With HSE06, we obtain for ZnS (zinc(II) sulfide) (P6_3mc) (+1% biaxial strain parallel to (0001)) a calculated lowest direct bandgap of 3.267 eV. Experiment gives unstrained ZnS (cubic, F-43m) a band gap of 3.68 eV (298 K). Calculations on RbCdBiI6 (P312) with r²SCAN+D3(BJ)-ATM yield a calculated lowest direct bandgap of 3.132 eV.